| Compound | Space group | Theory | Remark | E − E(P213) [meV per atom] |
|---|---|---|---|---|
| CsCl-type CoSi | Pm-3m | revPBE | doubtful: it includes the strain energy of another functional's geometry | 204.0 |